InAs (indium arsenide) [F-43m, #216], (111) ISF, under 2% compressive biaxial strain in the plane by LDA on r2SCAN geometries -> −eΔφ across the fault, going toward the cation face (φ = electrostatic potential) 0.004 eV
ZnSe (zinc selenide) [F-43m, #216], (111) ISF, under 3% tensile strain along the plane's normal, counting the work against that constant stress by PBEsol on r2SCAN geometries -> −eΔφ across the fault, going toward the cation face (φ = electrostatic potential) 0.006 eV
ZnTe (zinc telluride) [F-43m, #216], (111) ISF by HSE06 on r2SCAN geometries -> −eΔφ across the fault, going toward the cation face (φ = electrostatic potential) -0.014 eV
SiC (silicon carbide) [P63mc, #186], I3 stacking fault, also called T2, on the (0001) plane by PBEsol on r2SCAN geometries -> −eΔφ across the fault, going toward the cation face (φ = electrostatic potential) -0.250 eV
InP (indium phosphide) [F-43m, #216], (111) coherent twin boundary, a rotation twin, under 2% tensile biaxial strain in the plane by PBEsol on r2SCAN geometries -> −eΔφ across the fault, going toward the cation face (φ = electrostatic potential) 0.022 eV
AlSb [F-43m], intrinsic stacking fault on (111), under 2% tensile biaxial strain in the plane by HSE06 on r2SCAN geometries -> −eΔφ across the fault, going toward the cation face (φ = electrostatic potential) 0.016 eV
CdTe (cadmium telluride) [F-43m, #216], (111) coherent twin boundary, a rotation twin, under 3% tensile strain along the plane's normal, counting the work against that constant stress by LDA on r2SCAN geometries -> −eΔφ across the fault, going toward the cation face (φ = electrostatic potential) 0.000 eV
ZnO (zinc oxide) [P63mc, #186], I_1 stacking fault on (0001), under 2% tensile biaxial strain in the plane by HSE06 on r2SCAN geometries -> −eΔφ across the fault, going toward the cation face (φ = electrostatic potential) -0.154 eV
CdS (cadmium sulfide) [F-43m, #216], three-layer twin on (111), both faces together by LDA on r2SCAN geometries -> −eΔφ across the fault, going toward the cation face (φ = electrostatic potential) 0.059 eV
BN (boron nitride) [F-43m, #216], (111) coherent twin boundary, a rotation twin, under 3% compressive strain along the plane's normal, counting the work against that constant stress by LDA on r2SCAN geometries -> −eΔφ across the fault, going toward the cation face (φ = electrostatic potential) 0.040 eV
InSb (indium antimonide) [F-43m, #216], (111) ISF, under 2% compressive biaxial strain in the plane by HSE06 on r2SCAN geometries -> −eΔφ across the fault, going toward the cation face (φ = electrostatic potential) -0.006 eV
GaN [P63mc], I2 stacking fault on (0001), under 3% tensile strain along the plane's normal, counting the work against that constant stress by LDA on r2SCAN geometries -> −eΔφ across the fault, going toward the cation face (φ = electrostatic potential) -0.120 eV
GaP (gallium phosphide) [F-43m, #216], (111) coherent twin boundary, a rotation twin, under 2% compressive biaxial strain in the plane by LDA on r2SCAN geometries -> −eΔφ across the fault, going toward the cation face (φ = electrostatic potential) -0.016 eV
GaSb (gallium antimonide) [F-43m, #216], (111) ISF, under 3% compressive strain along the plane's normal, counting the work against that constant stress by PBEsol on r2SCAN geometries -> −eΔφ across the fault, going toward the cation face (φ = electrostatic potential) -0.018 eV
ZnS (zinc sulfide) [P63mc, #186], (0001) ESF by HSE06 on r2SCAN geometries -> −eΔφ across the fault, going toward the cation face (φ = electrostatic potential) -0.042 eV
BAs (boron arsenide) [F-43m, #216], (111) coherent twin boundary, a rotation twin, under 2% tensile biaxial strain in the plane by HSE06 on r2SCAN geometries -> −eΔφ across the fault, going toward the cation face (φ = electrostatic potential) -0.038 eV
CdSe [P63mc], I1 stacking fault on (0001) by LDA on r2SCAN geometries -> −eΔφ across the fault, going toward the cation face (φ = electrostatic potential) -0.019 eV